Compound, Symmetry, Method, Result
CsNaTl2Cl4, Imma, r2SCAN+rVV10, "5p-projected electron count per Cs site in the occupied bands 6.0; cesium 5p band centre (filled states only, valence band top at zero) -6.93 eV; 6s-projected electron count per Tl site in the occupied bands 1.9; thallium 6s band centre (filled states only, valence band top at zero) -3.59 eV; 6p-projected electron count per Tl site in the occupied bands 0.7; 3p-projected electron count per Cl site in the occupied bands 5.6"
C15H15FN4O2S2, P-1, r2SCAN+rVV10, "2p-projected electron count per N site in the occupied bands 3.3; nitrogen 2p band centre (filled states only, valence band top at zero) -4.64 eV; 3p-projected electron count per S site in the occupied bands 4.1; sulfur 3p band centre (filled states only, valence band top at zero) -2.02 eV; 2p-projected electron count per F site in the occupied bands 5.3; fluorine 2p band centre (filled states only, valence band top at zero) -5.78 eV"
K5NaI6, C2/m, r2SCAN+rVV10, "3p-projected electron count per K site in the occupied bands 6.0; potassium 3p band centre (filled states only, valence band top at zero) -12.29 eV; 5p-projected electron count per I site in the occupied bands 5.7; iodine 5p band centre (filled states only, valence band top at zero) -0.64 eV"
Hf₂Ti₄In₂N, I4/mmm, r²SCAN, 5p-projected electron count per In site in the occupied bands 2.6; occupied In 5p band center relative to the Fermi level -2.44 eV; 2p-projected electron count per N site in the occupied bands 4.2; occupied N 2p band center relative to the Fermi level -5.13 eV
Ba₃OsO₆, P1̄, r²SCAN, 5p-projected electron count per Ba site in the occupied bands 5.8; occupied Ba 5p band center relative to the Fermi level -12.19 eV; 5d-projected electron count per Os site in the occupied bands 5.0; occupied Os 5d band center relative to the Fermi level -5.17 eV; 2p-projected electron count per O site in the occupied bands 5.1; occupied O 2p band center relative to the Fermi level -3.19 eV
La₃Pt₃Si₇, Amm2, r²SCAN, 5d-projected electron count per La site in the occupied bands 2.3; occupied La 5d band center relative to the Fermi level -2.99 eV; 4f-projected electron count per La site in the occupied bands 0.2; occupied La 4f band center relative to the Fermi level -1.99 eV; 5d-projected electron count per Pt site in the occupied bands 8.9; occupied Pt 5d band center relative to the Fermi level -4.65 eV
Ca4Ag2In, P63/mmc, r²SCAN, 4d-projected electron count per Ag site in the occupied bands 9.9; occupied Ag 4d band center relative to the Fermi level -5.10 eV; 5s-projected electron count per In site in the occupied bands 1.6; occupied In 5s band center relative to the Fermi level -5.21 eV; 5p-projected electron count per In site in the occupied bands 3.7; occupied In 5p band center relative to the Fermi level -1.12 eV
InPuF6, Fm-3m, r2SCAN+U, "5f-projected electron count per Pu site in the occupied bands 5.2; plutonium 5f band centre (filled states only, valence band top at zero) -0.41 eV; 2p-projected electron count per F site in the occupied bands 5.5; fluorine 2p band centre (filled states only, valence band top at zero) -5.19 eV"
KCuScF₆, C2, r2SCAN+U, "2p-projected electron count per F site in the occupied bands 5.7; fluorine 2p band centre (filled states only, valence band top at zero) -2.63 eV"
KTlCdGeTe₄, I222, r2SCAN+rVV10, "5p-projected electron count per Te site in the occupied bands 4.5; tellurium 5p band centre (filled states only, valence band top at zero) -1.71 eV"
VW₃Cr₂, P4/mmm, r²SCAN, 3d-projected electron count per V site in the occupied bands 3.9; occupied V 3d band center relative to the Fermi level -1.96 eV; 5d-projected electron count per W site in the occupied bands 4.9; occupied W 5d band center relative to the Fermi level -2.84 eV; 3d-projected electron count per Cr site in the occupied bands 5.2; occupied Cr 3d band center relative to the Fermi level -2.26 eV
Rb₃SmDy₂S₆, C2/m, r2SCAN+rVV10, "4p-projected electron count per Rb site in the occupied bands 6.0; rubidium 4p band centre (filled states only, valence band top at zero) -10.10 eV; 5d-projected electron count per Sm site in the occupied bands 1.8; 5d-projected electron count per Dy site in the occupied bands 1.8; 3p-projected electron count per S site in the occupied bands 4.9; sulfur 3p band centre (filled states only, valence band top at zero) -1.39 eV"
GeV₄Se₄S₄, F4̄3m, r²SCAN, "4s-projected electron count per Ge site in the occupied bands 1.3; germanium 4s band centre (filled states only, valence band top at zero) -10.05 eV; 4p-projected electron count per Ge site in the occupied bands 2.2; 3d-projected electron count per V site in the occupied bands 3.8; vanadium 3d band centre (filled states only, valence band top at zero) -1.90 eV; 4p-projected electron count per Se site in the occupied bands 4.5"
C₁₂H₃₀CdI₁₀N₆O₆, P1̄, r2SCAN+rVV10, "2p-projected electron count per N site in the occupied bands 4.1; nitrogen 2p band centre (filled states only, valence band top at zero) -6.39 eV; 1s-projected electron count per H site in the occupied bands 0.6; hydrogen 1s band centre (filled states only, valence band top at zero) -6.45 eV; 4d-projected electron count per Cd site in the occupied bands 10; cadmium 4d band centre (filled states only, valence band top at zero) -7.19 eV"
Ni2HfGa, P63/mmc, r²SCAN, 3d-projected electron count per Ni site in the occupied bands 8.8; occupied Ni 3d band center relative to the Fermi level -2.12 eV; 5d-projected electron count per Hf site in the occupied bands 3.0; occupied Hf 5d band center relative to the Fermi level -2.57 eV; 4s-projected electron count per Ga site in the occupied bands 1.2; occupied Ga 4s band center relative to the Fermi level -7.30 eV
BaMg₄AgIn₂, R3̄m, r²SCAN, 5p-projected electron count per Ba site in the occupied bands 6.0; occupied Ba 5p band center relative to the Fermi level -14.03 eV; 4d-projected electron count per Ag site in the occupied bands 9.9; occupied Ag 4d band center relative to the Fermi level -5.47 eV; 5s-projected electron count per In site in the occupied bands 1.6; occupied In 5s band center relative to the Fermi level -5.64 eV
YMgGa6, P4/mmm, r²SCAN, 4d-projected electron count per Y site in the occupied bands 2.4; occupied Y 4d band center relative to the Fermi level -2.85 eV; 4s-projected electron count per Ga site in the occupied bands 1.2; occupied Ga 4s band center relative to the Fermi level -5.97 eV; 4p-projected electron count per Ga site in the occupied bands 2.1; occupied Ga 4p band center relative to the Fermi level -3.64 eV
Na2Cu2(P2O7)F2, C2/c, r2SCAN+U, "3d-projected electron count per Cu site in the occupied bands 9.1; copper 3d band centre (filled states only, valence band top at zero) -3.02 eV; 3p-projected electron count per P site in the occupied bands 1.1; phosphorus 3p band centre (filled states only, valence band top at zero) -5.52 eV; 2p-projected electron count per O site in the occupied bands 5.1; oxygen 2p band centre (filled states only, valence band top at zero) -3.22 eV"
Mn₂RuAl, F4̄3m, r²SCAN, 3d-projected electron count per Mn site in the occupied bands 5.6; occupied Mn 3d band center relative to the Fermi level -3.16 eV; 4d-projected electron count per Ru site in the occupied bands 7.6; occupied Ru 4d band center relative to the Fermi level -2.64 eV; 3p-projected electron count per Al site in the occupied bands 2.6; occupied Al 3p band center relative to the Fermi level -3.62 eV
La₇NBr₁₂, R3̄, r2SCAN+rVV10, 5d-projected electron count per La site in the occupied bands 1.8; occupied La 5d band center relative to the Fermi level -3.05 eV; 4f-projected electron count per La site in the occupied bands 0.2; occupied La 4f band center relative to the Fermi level -2.96 eV; 2p-projected electron count per N site in the occupied bands 3.9; occupied N 2p band center relative to the Fermi level -3.30 eV
La₂Ir₂Si, C2/c, r²SCAN, 5d-projected electron count per La site in the occupied bands 2.2; occupied La 5d band center relative to the Fermi level -2.76 eV; 4f-projected electron count per La site in the occupied bands 0.2; occupied La 4f band center relative to the Fermi level -2.16 eV; 5d-projected electron count per Ir site in the occupied bands 8.0; occupied Ir 5d band center relative to the Fermi level -2.88 eV
Y₅NiGa₂, Pbam, r²SCAN, 4d-projected electron count per Y site in the occupied bands 2.0; occupied Y 4d band center relative to the Fermi level -1.51 eV; 3d-projected electron count per Ni site in the occupied bands 8.9; occupied Ni 3d band center relative to the Fermi level -2.16 eV; 4s-projected electron count per Ga site in the occupied bands 1.2; occupied Ga 4s band center relative to the Fermi level -6.08 eV
Sr₂SnMoO₆, P2₁/c, r²SCAN, "5s-projected electron count per Sn site in the occupied bands 0.6; tin 5s band centre (filled states only, valence band top at zero) -9.28 eV; 5p-projected electron count per Sn site in the occupied bands 0.9; tin 5p band centre (filled states only, valence band top at zero) -6.66 eV; 4d-projected electron count per Mo site in the occupied bands 3.8; molybdenum 4d band centre (filled states only, valence band top at zero) -4.26 eV"
Ca₃NpPu₂N₆, C2/m, r²SCAN, 5f-projected electron count per Pu site in the occupied bands 5.0; occupied Pu 5f band center relative to the Fermi level -1.43 eV; 2p-projected electron count per N site in the occupied bands 4.1; occupied N 2p band center relative to the Fermi level -2.93 eV
CsCo₂Se₃, Cmcm, r2SCAN+rVV10, 5p-projected electron count per Cs site in the occupied bands 6.0; occupied Cs 5p band center relative to the Fermi level -8.60 eV; 3d-projected electron count per Co site in the occupied bands 7.5; occupied Co 3d band center relative to the Fermi level -3.14 eV; 4p-projected electron count per Se site in the occupied bands 4.7; occupied Se 4p band center relative to the Fermi level -3.20 eV
Mg₅Au₆Ge, Cmmm, r²SCAN, 5d-projected electron count per Au site in the occupied bands 9.8; occupied Au 5d band center relative to the Fermi level -5.11 eV; 4s-projected electron count per Ge site in the occupied bands 1.8; occupied Ge 4s band center relative to the Fermi level -8.34 eV; 4p-projected electron count per Ge site in the occupied bands 3.3; occupied Ge 4p band center relative to the Fermi level -3.84 eV
Y₆Ag₂C, P2₁/c, r²SCAN, 4d-projected electron count per Y site in the occupied bands 2.0; occupied Y 4d band center relative to the Fermi level -1.38 eV; 4d-projected electron count per Ag site in the occupied bands 9.7; occupied Ag 4d band center relative to the Fermi level -5.08 eV; 2p-projected electron count per C site in the occupied bands 3.4; occupied C 2p band center relative to the Fermi level -2.34 eV
potassium tellurite, P3̄, r²SCAN, "2p-projected electron count per O site in the occupied bands 5.1; oxygen 2p band centre (filled states only, valence band top at zero) -1.66 eV"
FeNbTe₄, Pmn2₁, r2SCAN+rVV10, 3d-projected electron count per Fe site in the occupied bands 6.8; occupied Fe 3d band center relative to the Fermi level -2.51 eV; 4d-projected electron count per Nb site in the occupied bands 4.3; occupied Nb 4d band center relative to the Fermi level -2.61 eV; 5s-projected electron count per Te site in the occupied bands 1.8; occupied Te 5s band center relative to the Fermi level -11.50 eV
La7Ru3, Pnma, r²SCAN, 5d-projected electron count per La site in the occupied bands 2.2; occupied La 5d band center relative to the Fermi level -1.65 eV; 4f-projected electron count per La site in the occupied bands 0.2; occupied La 4f band center relative to the Fermi level -1.62 eV; 4d-projected electron count per Ru site in the occupied bands 7.4; occupied Ru 4d band center relative to the Fermi level -2.04 eV
V9Fe3Ga4, Pm, r²SCAN, 4p-projected electron count per Ga site in the occupied bands 2.7; occupied Ga 4p band center relative to the Fermi level -3.12 eV
LaSc₅Al₃, P6₃/mcm, r²SCAN, 5d-projected electron count per La site in the occupied bands 2.8; occupied La 5d band center relative to the Fermi level -1.49 eV; 4f-projected electron count per La site in the occupied bands 0.1; occupied La 4f band center relative to the Fermi level -0.86 eV; 3d-projected electron count per Sc site in the occupied bands 1.8; occupied Sc 3d band center relative to the Fermi level -1.24 eV